Q: What does PBE give for a sheet of MoTe2 (two layers, parallel, Te over a hollow) (remark: doubtful)?
A: The IP is 4.79 eV.

Q: What does SevenNet-0+D3(BJ) (machine-learned potential) give for an atomically thin sheet of InGaSe$_2$ (double layer, interlayer rotation 180°, Se at the In top site)?
A: The bilayer binding energy is 0.291 J/m2.

Q: What does PBE give for an atomically thin sheet of PtSSe (double layer, interlayer rotation 180°, Se at the Pt top site) (remark: doubtful)?
A: The IP is 6.05 eV.

Q: What does optB88-vdW give for an atomically thin sheet of InAlO$_3$ (two monolayers stacked with a 180° twist, oxygen above oxygen)?
A: The theoretical band gap is 0.00 eV.